Calculated properties

Task: estimate the DFT (PBEsol) result for V3Ge2Sn in No. 156 (remark: doubtful).
Answer: magnetic moment 0.3 μB per atom